DFT results

| Formula | Space group | Functional | Energy above the ground-state hull [meV/atom] | Cohesive energy per atom [eV per atom] | Crystal density [g cm⁻³] | SOC-corrected formation energy [eV per atom] |
|---|---|---|---|---|---|---|
| AcKTe$_2$ | No. 166 | r2SCAN+rVV10 | 0.0 | 4.20 | 5.31 | -1.753 |